With r²SCAN+rVV10, we obtain for interstitial Co in AlSb (space group F-43m) (remark: a lower state may be missing; this charge state isn't settled) a local moment on the Co atom (charge +1, in its PAW sphere) of 1.84 μB and a local moment on the Co atom (charge -2, in its PAW sphere) of 0.72 μB.

Calculations on interstitial Co (Co_i) in alpha-aluminum fluoride (space group R-3c) with r2SCAN meta-GGA (remark: a lower state may be missing) yield a local moment on the Co atom (charge -1, in its PAW sphere) of 1.95 μB and a local moment on the Co atom (charge -2, in its PAW sphere) of 1.19 μB.